Calculations on RbCsMgBrCl3 (space group I4mm) with HSE06 (remark: doubtful: it includes the strain energy of another functional's geometry) yield a ΔE_mix vs. I4mm RbCsMgCl4 and I4mm RbCsMgBr4 of -8.486 meV per atom.
Calculations on RbCsMgBr2Cl2 (space group I4mm) with BLYP (remark: doubtful: it includes the strain energy of another functional's geometry) yield a ΔE_mix vs. I4mm RbCsMgCl4 and I4mm RbCsMgBr4 of -14.24 meV per atom.